cubic rubidium cadmium zinc fluoride Rb2CdZnF6 [Fm-3m]; AM05; isotropic Poisson ratio (VRH) 0.308; longitudinal acoustic velocity (polycrystalline average) 4.616 km/s; S-wave velocity of the polycrystalline material 2.429 km/s; Debye characteristic temperature from elastic data 322.8 K